DFT results

| Formula | Case | Theory | Remark | Projectile kinetic energy at 100.5 fs [eV] |
|---|---|---|---|---|
| bare Cu(111) | one impact of a neutral 50 eV Ar atom, incident at 55° from the normal, on a line that passes 1.03 Å from Cu at the top and 1.82 Å from Cu at the top, slab at 0 K, depths below the host's highest atom, negative above it | r2SCAN molecular dynamics | one trajectory, not a mean | 36.23 |